Calculated properties

According to HSE06, O vacancy in the vicinity of the a-In₃GaZn₂O₈/a-Al₂O₃ interface (site in the amorphous Al₂O₃ film, 4.2 Å off interface 2, CN = 3 (Al)) (remark: one site in one model; shallow levels aren't counted; a lower structure may be missing) has a charge state stable throughout the band gap of amorphous In₃GaZn₂O₈ of 2 e.
According to HSE06, an O vacancy near the interface of amorphous HfO2 on amorphous In3GaZn2O8 (3.9 Å into the amorphous In3GaZn2O8 from interface 2, at a site bonded to 4 In) (remark: one site in one model; shallow levels aren't counted; the defect moves or rebonds away from this site; a lower structure may be missing) has a charge state stable throughout the band gap of amorphous In₃GaZn₂O₈ of 2 e.